Calculated properties

Compound  System  Functional  Remark  E_removal (neutral Br to infinite separation, unrelaxed) [eV]
Si(111), with one H on each top Si atom, then modified (H replaced by Br: 5.2 per nm²)  recoil ejection of Br from the surface, kick along the outward normal to the Br atom, which has 1 Br-Si bond to the surface and is outermost, 1.15 nm² cell at 0 K  PBEsol on r²SCAN geometries  the same calculation in r2SCAN missed its lab check on differences between elements' cohesive energies  3.76